{"compound": "4H-SiC", "space_group": "P63mc, #186", "system": "pair made of Mg on the Si site and N on the C site, 4H, q = +1, S = 1, C(h) and Si(k) sites, approx. Cs point group", "method": "HSE", "net unpaired spin on all carbon atoms combined [electrons]": 1.83, "net unpaired spin on all magnesium atoms combined [electrons]": 0.10, "net unpaired spin on all nitrogen atoms combined [electrons]": 0.01, "net unpaired spin on all silicon atoms combined [electrons]": 0.07}